We ran PBEsol on substitutional chlorine on the fluorine site in alpha-calcium fluoride (1 in 16) and found that its theoretical widest gap near the Fermi level is 6.288 eV and its theoretical gap between filled and empty levels is 6.288 eV. As measured, undoped CaF2 (Fm-3m) has a band gap of 12.5 eV.